Calculated properties

Within HSE06, sulfur-site chlorine (Cl_S) in tetragonal palladium monosulfide is found to have a (+1/0) donor level above the valence band of 0.83 eV and a (+1/0) donor level below the conduction band of 0.02 eV. Within HSE06, selenium-site fluorine (F_Se) in YCuSe2 [C2/m] (site 4i at 0.38 0 0.71) is found to have a (+1/-1) transition level above the valence band of 1.76 eV and a (+1/-1) transition level below the conduction band of 0.21 eV. Tellurium on the zinc site (Te_Zn) in defect chalcopyrite zinc aluminum telluride was studied in r2SCAN+rVV10 with HSE06 band edges, where its (-1/-2) double acceptor level above the valence band equals 1.55 eV and its (-1/-2) double acceptor level below the conduction band equals 0.90 eV. Within r2SCAN+rVV10 with HSE06 band edges, interstitial Se in SrCa2Se3 [P-3m1] is found to have a (+2/+1) double donor level above the valence band of 0.06 eV, a (+2/+1) double donor level below the conduction band of 2.91 eV, a (+1/0) donor level above the valence band of 0.36 eV and a (+1/0) donor level below the conduction band of 2.61 eV. The barium vacancy (V_Ba) in BaCuScTe2Se [Cmcm] was studied in DD-RSH-CAM, where its (0/-1) acceptor level above the valence band equals 0.01 eV, its (0/-1) acceptor level below the conduction band equals 1.21 eV, its (-1/-2) double acceptor level above the valence band equals 0.06 eV and its (-1/-2) double acceptor level below the conduction band equals 1.17 eV. Cl on O's site in LaLuO3 [Pnma] (site 4c at 0.45 0.25 0.62) was studied in r2SCAN with HSE06 band edges, where its (+1/-1) transition level above the valence band equals 5.64 eV and its (+1/-1) transition level below the conduction band equals 0.73 eV. Interstitial Ti in rutile SnO2 [P42/mnm] was studied in r2SCAN with HSE06 band edges (remark: further charges may be stable), where its (+4/+3) transition level above the valence band equals 2.08 eV and its (+4/+3) transition level below the conduction band equals 0.76 eV. Within HSE06, silicon-site arsenic (As_Si) in alpha-quartz silicon(IV) oxide is found to have a (+1/-1) transition level above the valence band of 4.39 eV and a (+1/-1) transition level below the conduction band of 3.39 eV. Mercury-site nickel (Ni_Hg) in HgBeS2 [I-42d] was studied in HSE06, where its (0/-1) acceptor level above the valence band equals 1.91 eV and its (0/-1) acceptor level below the conduction band equals 0.58 eV. Within r2SCAN with HSE06 band edges, a strontium interstitial (Sr_i) in strontium titanium trioxide [P4mm] (remark: further charges may be stable; By its imaginary polar vibration the perfect crystal would distort at 0 K, and these numbers are for the undistorted form) is found to have a (+2/+1) double donor level above the valence band of 3.35 eV, a (+2/+1) double donor level below the conduction band of 0.00 eV, a (+1/0) donor level above the valence band of 3.36 eV and a (+1/0) donor level below the conduction band of 0.00 eV. Selenium-site fluorine (F_Se) in příbramite (copper antimony diselenide) [Pnma] (site 4c at 0.38 0.25 0.6) was studied in HSE06, where its (+1/-1) transition level above the valence band equals 0.79 eV and its (+1/-1) transition level below the conduction band equals 0.42 eV. Within r2SCAN with HSE06 band edges, nitrogen on the oxygen site (N_O) in tin(II) oxide carbodiimide [Pccn] (remark: further charges may be stable) is found to have a (0/-1) acceptor level above the valence band of 0.14 eV and a (0/-1) acceptor level below the conduction band of 1.86 eV. Sb on Ge's site in CuGePS [R3m] was studied in r2SCAN with HSE06 band edges, where its (+1/0) donor level above the valence band equals 0.40 eV and its (+1/0) donor level below the conduction band equals 0.24 eV. Within HSE06, hafnium-site tin adjacent to an oxygen interstitial (Sn_Hf–O_i) in monoclinic hafnium(IV) oxide [P21/c] is found to have a (+2/+1) double donor level above the valence band of 0.93 eV, a (+2/+1) double donor level below the conduction band of 4.76 eV, a (+1/0) donor level above the valence band of 1.02 eV, a (+1/0) donor level below the conduction band of 4.66 eV, a (0/-2) transition level above the valence band of 2.44 eV and a (0/-2) transition level below the conduction band of 3.25 eV. Within r2SCAN with HSE06 band edges, oxygen-site fluorine (F_O) in carlfriesite (CaTe3O8) (site 8f at 0.1 0.24 0.12) is found to have a (+1/-1) transition level above the valence band of 2.28 eV and a (+1/-1) transition level below the conduction band of 1.42 eV. The oxygen vacancy (Vac_O) in barium metavanadate [C222] (site 8l at 0.17 0.0 0.7) was studied in r2SCAN with HSE06 band edges (remark: further charges may be stable), where its (+2/+1) double donor level above the valence band equals 2.93 eV and its (+2/+1) double donor level below the conduction band equals 1.41 eV.